Calculated properties

formula  space group  functional  formation energy ΔEcp relative to the most competing phases [meV atom⁻¹]  density of states at the Fermi energy [per eV per atom]
MoZrSc2N4  P-1  r2SCAN meta-GGA  29  0.15